Computed values

PBEsol ΔSCF on r2SCAN+rVV10 geometries gives a surface Ru atom (bonded to 6 Al and 4 Ru, and to Cl of the adsorbate; 0.1 Å above the adsorbate-free surface's top heavy atom; one of 4 alike) beside intact adsorbed ZrCl4 on bare (110) face of RuAl (at a coverage of 1.00/nm²) (remark: its lab check passed, but had no case like this) a Ru 3d5/2 BE shift from the substrate signal of -0.05 eV.